Si6CSnGe4 (No. 8)
functional: DFT (PBEsol)
remark: doubtful: it includes the strain energy of another functional's geometry
Si6CSn5–Si6CGe5 mixing energy (Cm endmembers as reference): 16.21 meV/atom